Simulation summary

Calculations on a Nb atom (bonded to 5 O, and to O of the surface) of intact adsorbed Nb(OEt)5 on hydroxylated α-Al2O3(0001) surface with 15.3 bridging OH groups per nm² (surface concentration Γ = 0.73 nm⁻²) with HSE06 ΔSCF on r²SCAN+rVV10 geometries (remark: not checked against measurements; less sure, as electrons probably drifted into a level that the hole pulls down; less sure for a transition metal in a compound) yield a core-level Nb 3d5/2 binding-energy shift (relative to Nb bonded to 5 O in gaseous Nb(OEt)5) of -0.58 eV.
With PBEsol, we obtain for V_As-mediated Se_As diffusion in CuAu-I ordered InGaAs2 (an ordered alloy, path: the lowest for long-range travel within one plane, charge +2) (remark: the pair may not be bound; a rival form or path lies close; not checked against measurements) a lowest principal value of the elastic dipole difference, saddle point minus orientation-averaged ground state (positive = expansive) of -2.4 eV, an intermediate principal value of the saddle-point elastic dipole tensor relative to the orientation-averaged ground state (positive = expansive) of -1.0 eV and a max. principal value of the migration dipole tensor, transition state minus orientational average of the ground state (> 0 for expansion) of 12.2 eV.
With optB88-vdW//rev-vdW-DF2, we obtain for HCOOH adsorbed at Rh(111) with 2.5 nm⁻² of pre-adsorbed Me-amd (1.57 nm² cell, Me-amd: N,N'-dimethylacetamidinate) (remark: the same calculation in rev-vdW-DF2 missed its lab check on clean surfaces) an adsorption energy ΔE_ads (exothermic negative) of -0.99 eV.
With RPBE on r²SCAN geometries, we obtain for the recoil ejection of P from the surface of bare GaP(110) (kick along the outward normal to the P atom, which has 4 P-Ga bonds to the surface and lies 2.13 Å below the highest atom, 1.25 nm² cell at 0 K) (remark: not checked against measurements) an unrelaxed removal energy of neutral P (all atoms fixed) of 6.21 eV.
With r²SCAN+rVV10, we obtain for w-ZnO with 4.17% S on the anion sublattice (Zn48O46S2 cell relaxed to zero stress, P reversal in 48 f.u., lowest-energy path obtained with no constraints imposed) an average volume per cation in the transition-state structure of 24.49 Å³, an axial ratio c/a of the saddle-point configuration of 1.624 and a calculated bandgap energy (at the transition state) of 1.21 eV.
Calculations on an O atom (bonded to 2 Ga and 2 Zn; to 1 Ga and 3 Zn without the defect; 2.31 Å from the defect) at an O vacancy (charge 0; the missing O was bonded to 2 Ga and 1 Zn; nearest metals Ga at 1.3 Å, Ga at 1.5 Å, Zn at 2.6 Å, Zn at 3.1 Å and Zn at 3.1 Å) in gallium zinc oxide (amorphous, 1 Ga per 5 Zn) with LAK on r²SCAN geometries (remark: such values missed their lab check; a learned potential made the glass) yield a ¹⁷O quadrupolar coupling constant C_Q of -3.56 MHz.
With ωB97M-V/SMD//B3LYP-D4, we obtain for the cleavage of the Sc–N bond by HCl in water for the Sc(OH)F(H2O)-NHSc(OH)2(H2O) cluster model of ScN (extra explicit H2O: 3, etchant: 1 mol/L, preassociated, pathway: metal binds incoming ligand first) (remark: this method missed its lab check; the metal has fewer neighbors than in many solids, so may react far more easily than its film; the metal may hold too few waters; ωB97M-V's barriers on metals are below measured ones; forms with a further bridge, which can be much lower, were left out) an electronic part (gas phase) of the Gibbs activation barrier at 25 °C of 26.5 kJ mol⁻¹, an implicit solvation term in ΔG‡ (25 °C) of 28.7 kJ mol⁻¹, a ΔZPVE term in ΔG‡ (25 °C) of -3.4 kJ mol⁻¹, a thermal correction to ΔH‡ at 25 °C (ZPE not included) of -3.3 kJ mol⁻¹ and an activation entropy term −TΔS‡ at 25 °C of 5.8 kJ mol⁻¹.
Calculations on MoH2Cp2 adsorbed on Mo(110) with RPBE//rev-vdW-DF2 (remark: the same calculation in rev-vdW-DF2 missed its lab check; an adsorbate's ring lies on the surface, and has nearly left its metal; some starts fell apart, so it may be short-lived) yield an adsorption energy ΔE_ads (exothermic negative) of -2.34 eV and a formation energy relative to Mo(s), CH4(g) and H2(g) of 10.77 eV.